First-principles data

Calculations on Mn<sub>2</sub>RuAuSb<sub>2</sub> (space group P-4m2) with r2SCAN yield a magnetic moment of 1.29 μB/atom. With PET-MAD-S 1.6 (machine-learned potential), we obtain for HfZrTiN<sub>3</sub> (space group Cm) a mean atomic volume of 11.1 Å³/atom. Calculations on SrCaO<sub>2</sub> (space group P-3m1) with r2SCAN yield a harmonic mean of the directional hole effective masses of 0.873 m₀. With PBEsol, we obtain for ZrCoSi (space group Pnma) (-1.2% biaxial strain in the (010) plane) a density of states within about 0.4 eV of the Fermi energy of 0.710 states/eV per atom, a strain energy E<sub>s</sub> of 4.161 meV/atom and a direction-averaged in-plane stress σ<sub>ip</sub> (positive for tension) of -3.897 GPa. Calculations on C<sub>10</sub>H<sub>6</sub>Se<sub>2</sub> (space group P-1) ((001) biaxial strain, ε = +2%) with rVV10 yield a calculated E<sub>g</sub> (direct) of 2.230 eV. With rVV10, we obtain for AuNCO (space group Cmcm) (remark: doubtful) a harmonic mean of the directional hole effective masses of 0.515 m₀. With LDA+U, we obtain for MgVO<sub>3</sub> (space group Cmcm) ((010) biaxial strain, ε = -2%) a harmonic mean of the directional hole effective masses of 5.657 m₀ and a largest on-site spin moment of 1.045 μB. Calculations on InAl3P2SbAs (space group Cm) (+2% biaxial strain in the (100) plane, other dimensions held) with optPBE-vdW yield a harmonic mean of the directional hole effective masses of 0.218 m₀.